* O vacancy with added H and F near the interface of SiO2 on the polar faces of 4H-SiC, 0.9 Å deep in amorphous SiO₂ measured from interface 1, SiO₂ on the (0001) Si face of 4H-SiC: hybrid DFT (HSE06) (remark: one site in one model; its depth differs with its charge; this method missed its lab check) transition level above valence band of 4H-SiC (+2/0) 1.24 eV